Calculated properties

When gaseous GaCl2(OH2) (name: aquadichlorogallium) is calculated with G0W0@ωB97X-D3(BJ)//ωB97X-D3(BJ) (remark: not checked against measurements), the binding energy of occupied level 7 (counted from the highest, with levels of like energy grouped) is 12.3 eV, the binding energy of occupied level 8 (counted from the highest, with levels of like energy grouped) is 12.8 eV, the binding energy of occupied level 9 (counted from the highest, with levels of like energy grouped) is 13.6 eV, the binding energy of occupied level 10 (counted from the highest, with levels of like energy grouped) is 14.0 eV, the binding energy of occupied level 11 (counted from the highest, with levels of like energy grouped) is 15.7 eV and the binding energy of occupied level 12 (counted from the highest, with levels of like energy grouped) is 17.3 eV.